Computed values

rhombohedral GaSiCN (R3m) (temperature: 300) was studied in r²SCAN, where its κL along the highest-κ direction at 300 K (r2SCAN, BTE) equals 178.29 W/mK, its mean κ_lat at 300 K with no phonon–isotope scattering (r2SCAN phonon BTE) equals 177.52 W/mK, its four-phonon scattering fraction for heat-carrying modes at 300 K from the Boltzmann transport equation with r2SCAN equals 2.0 %, its phonon mean free path at which the normalized cumulative κL reaches 0.5 (BTE with r2SCAN, T = 300 K) equals 432.0 nm, its lattice thermal conductivity along the a axis at 300 K from the Boltzmann transport equation with r2SCAN equals 178.29 W/mK and its b-axis lattice thermal conductivity at 300 K from the Boltzmann transport equation with r2SCAN equals 178.29 W/mK. chalcopyrite CuGaTe2 (I-42d) was studied in r2SCAN+rVV10, where its κL along the highest-κ direction at 300 K (r2SCAN, BTE) equals 13.16 W/mK. BeGeN2 (Pna21) (temperature: 300) was studied in r²SCAN, where its κL along the highest-κ direction at 300 K (r2SCAN, BTE) equals 69.04 W/mK, its mean κ_lat at 300 K with no phonon–isotope scattering (r2SCAN phonon BTE) equals 79.95 W/mK, its four-phonon scattering fraction for heat-carrying modes at 300 K from the Boltzmann transport equation with r2SCAN equals 1.1 %, its phonon mean free path at which the normalized cumulative κL reaches 0.5 (BTE with r2SCAN, T = 300 K) equals 305.3 nm, its lattice thermal conductivity along the a axis at 300 K from the Boltzmann transport equation with r2SCAN equals 66.14 W/mK and its b-axis lattice thermal conductivity at 300 K from the Boltzmann transport equation with r2SCAN equals 69.04 W/mK. AlGe2Si2As (Pmn21) was studied in r2SCAN+rVV10, where its κL along the highest-κ direction at 300 K (r2SCAN, BTE) equals 54.98 W/mK and its isotope effect P = κ_pure/κ_nat − 1 on the lattice thermal conductivity at 300 K in vdW-corrected r2SCAN equals 8.3 %. KLuMg6S8 (R-3m) (temperature: 300) was studied in r²SCAN, where its κL along the highest-κ direction at 300 K (r2SCAN, BTE) equals 13.11 W/mK, its mean κ_lat at 300 K with no phonon–isotope scattering (r2SCAN phonon BTE) equals 9.96 W/mK, its four-phonon scattering fraction for heat-carrying modes at 300 K from the Boltzmann transport equation with r2SCAN equals 11.8 %, its phonon mean free path at which the normalized cumulative κL reaches 0.5 (BTE with r2SCAN, T = 300 K) equals 30.4 nm, its lattice thermal conductivity along the a axis at 300 K from the Boltzmann transport equation with r2SCAN equals 13.11 W/mK and its b-axis lattice thermal conductivity at 300 K from the Boltzmann transport equation with r2SCAN equals 13.11 W/mK. hexagonal beryllium telluride (BeTe) (P63mc) was studied in r2SCAN+rVV10, where its κL along the highest-κ direction at 300 K (r2SCAN, BTE) equals 62.25 W/mK. Within r²SCAN, rhombohedral yttrium orthoborate (YBO3) (R-3c) (temperature: 300) is found to have a κL along the highest-κ direction at 300 K (r2SCAN, BTE) of 6.52 W/mK, a mean κ_lat at 300 K with no phonon–isotope scattering (r2SCAN phonon BTE) of 6.60 W/mK, a four-phonon scattering fraction for heat-carrying modes at 300 K from the Boltzmann transport equation with r2SCAN of 7.7 %, a phonon mean free path at which the normalized cumulative κL reaches 0.5 (BTE with r2SCAN, T = 300 K) of 17.0 nm, a lattice thermal conductivity along the a axis at 300 K from the Boltzmann transport equation with r2SCAN of 6.52 W/mK and a b-axis lattice thermal conductivity at 300 K from the Boltzmann transport equation with r2SCAN of 6.52 W/mK. LaBiOSe2 (P4/nmm) was studied in r2SCAN+rVV10, where its κL along the highest-κ direction at 300 K (r2SCAN, BTE) equals 3.83 W/mK and its κL/κL,bulk for 50 nm grains at 300 K (r2SCAN+vdW) equals 81 %. Within r2SCAN+rVV10, Ag2Ti2VO6(PO4) (Pna21) is found to have a κL along the highest-κ direction at 300 K (r2SCAN, BTE) of 0.97 W/mK. monoclinic ordered In0.25Ga0.75S (P21/m) (temperature: 300) was studied in r2SCAN+rVV10, where its κL along the highest-κ direction at 300 K (r2SCAN, BTE) equals 13.70 W/mK, its mean κ_lat at 300 K with no phonon–isotope scattering (r2SCAN phonon BTE) equals 6.79 W/mK, its four-phonon scattering fraction for heat-carrying modes at 300 K from the Boltzmann transport equation with r2SCAN equals 6.0 %, its phonon mean free path at which the normalized cumulative κL reaches 0.5 (BTE with r2SCAN, T = 300 K) equals 65.9 nm, its lattice thermal conductivity along the a axis at 300 K from the Boltzmann transport equation with r2SCAN equals 2.70 W/mK and its b-axis lattice thermal conductivity at 300 K from the Boltzmann transport equation with r2SCAN equals 13.70 W/mK. Within r²SCAN, rhombohedral Lu6TcO12 (R-3) (temperature: 300) (remark: without scattering by spins) is found to have a κL along the highest-κ direction at 300 K (r2SCAN, BTE) of 2.64 W/mK, a mean κ_lat at 300 K with no phonon–isotope scattering (r2SCAN phonon BTE) of 2.25 W/mK, a lattice thermal conductivity along the a axis at 300 K from the Boltzmann transport equation with r2SCAN of 2.06 W/mK, a b-axis lattice thermal conductivity at 300 K from the Boltzmann transport equation with r2SCAN of 2.06 W/mK and a lattice thermal conductivity κL in the c direction at 300 K from the phonon BTE with the r2SCAN functional of 2.64 W/mK. Within r²SCAN, monoclinic HfSnO4 (P21/c) is found to have a κL along the highest-κ direction at 300 K (r2SCAN, BTE) of 12.39 W/mK. Within r²SCAN, orthorhombic Cs5GeSbAs2 (Pnma) (temperature: 300) is found to have a κL along the highest-κ direction at 300 K (r2SCAN, BTE) of 0.31 W/mK, a mean κ_lat at 300 K with no phonon–isotope scattering (r2SCAN phonon BTE) of 0.27 W/mK, a four-phonon scattering fraction for heat-carrying modes at 300 K from the Boltzmann transport equation with r2SCAN of 14.7 %, a phonon mean free path at which the normalized cumulative κL reaches 0.5 (BTE with r2SCAN, T = 300 K) of 8.2 nm, a lattice thermal conductivity along the a axis at 300 K from the Boltzmann transport equation with r2SCAN of 0.26 W/mK and a b-axis lattice thermal conductivity at 300 K from the Boltzmann transport equation with r2SCAN of 0.31 W/mK. tetragonal Be6SnTe8 (P-42m) (temperature: 300) was studied in r2SCAN+rVV10, where its κL along the highest-κ direction at 300 K (r2SCAN, BTE) equals 11.33 W/mK, its mean κ_lat at 300 K with no phonon–isotope scattering (r2SCAN phonon BTE) equals 10.80 W/mK, its four-phonon scattering fraction for heat-carrying modes at 300 K from the Boltzmann transport equation with r2SCAN equals 7.0 %, its phonon mean free path at which the normalized cumulative κL reaches 0.5 (BTE with r2SCAN, T = 300 K) equals 73.7 nm, its lattice thermal conductivity along the a axis at 300 K from the Boltzmann transport equation with r2SCAN equals 11.33 W/mK and its b-axis lattice thermal conductivity at 300 K from the Boltzmann transport equation with r2SCAN equals 11.33 W/mK. AlB2N3 (Imm2) (temperature: 300) was studied in r²SCAN, where its κL along the highest-κ direction at 300 K (r2SCAN, BTE) equals 165.47 W/mK, its mean κ_lat at 300 K with no phonon–isotope scattering (r2SCAN phonon BTE) equals 151.95 W/mK, its four-phonon scattering fraction for heat-carrying modes at 300 K from the Boltzmann transport equation with r2SCAN equals 1.2 %, its phonon mean free path at which the normalized cumulative κL reaches 0.5 (BTE with r2SCAN, T = 300 K) equals 129.7 nm, its lattice thermal conductivity along the a axis at 300 K from the Boltzmann transport equation with r2SCAN equals 165.47 W/mK and its b-axis lattice thermal conductivity at 300 K from the Boltzmann transport equation with r2SCAN equals 129.80 W/mK. orthorhombic CaCuPt2O6 (Cmmm) (temperature: 300) was studied in r²SCAN (remark: without scattering by spins), where its κL along the highest-κ direction at 300 K (r2SCAN, BTE) equals 57.55 W/mK, its mean κ_lat at 300 K with no phonon–isotope scattering (r2SCAN phonon BTE) equals 39.00 W/mK, its lattice thermal conductivity along the a axis at 300 K from the Boltzmann transport equation with r2SCAN equals 31.87 W/mK, its b-axis lattice thermal conductivity at 300 K from the Boltzmann transport equation with r2SCAN equals 25.63 W/mK and its lattice thermal conductivity κL in the c direction at 300 K from the phonon BTE with the r2SCAN functional equals 57.55 W/mK.